Computed values

Compound, Symmetry, Functional, Bulk modulus [GPa]
OsIn2, Fddd, PBEsol, 151